Computed values

AsB₂Sb (No. 160), +1.6% biaxial strain parallel to (0001)
functional: WC
calculated smallest direct gap: 1.164 eV

Sb2SnSe5 (P1)
functional: HSE06+D3(BJ)
calculated smallest direct gap: 2.290 eV

Br₄Fr₂ISb (No. 107)
functional: HSE06
calculated smallest direct gap: 3.452 eV
m_h* (harmonic average over directions): 3.333 mₑ
Hill shear modulus: 4.13 GPa
E_Hill: 10.44 GPa
elastic constant C11: 12.31 GPa
elastic constant C12: 3.99 GPa

O₉Pb₃SnZr₂ (No. 156)
functional: LDA
calculated smallest direct gap: 2.995 eV

BiCsHY (No. 156)
functional: HSE06
calculated smallest direct gap: 2.499 eV

ZnThBr6 (C2/m)
functional: HSE06+D3(BJ)
calculated smallest direct gap: 4.061 eV
m_h* (harmonic average over directions): 1.419 mₑ
Hill shear modulus: 11.71 GPa
E_Hill: 29.64 GPa
ν_H: 0.266

rock-salt CdS (Fm-3m), +1% biaxial strain in the (110) plane
functional: rSCAN
calculated smallest direct gap: 2.001 eV
lab value: unstrained CdS (wurtzite, P63mc): band gap 2.5 eV

ZnGa2Te4 (P-42m)
functional: LDA (VWN)
calculated smallest direct gap: 0.561 eV
lab value: ZnGa2Te4 (defect chalcopyrite, I-4): band gap 1.35 eV (298 K)